DD-r²SCAN run on 4H-SiC, C-site F (F_C), at the h site of C, total magnetic moment 1 μ_B for q = 0 and 0 μ_B for q = -1, metastable configuration for q = 0 (remark: such barriers missed their lab check, and real ones can be far lower) finished: classical capture barrier from the configuration-coordinate curves (electron capture at charge 0) = 0.00 eV, Marcus capture barrier (electron capture at charge 0) = 0.01 eV
DD-r²SCAN run on c-Si, substitutional Ta impurity (Ta_Si), net magnetization 1 μB (q = 0), 2 μB (q = -1) (remark: such barriers missed their lab check, and real ones can be far lower) finished: classical capture barrier from the configuration-coordinate curves (electron capture at charge 0) = 1.32 eV, Marcus capture barrier (electron capture at charge 0) = 1.20 eV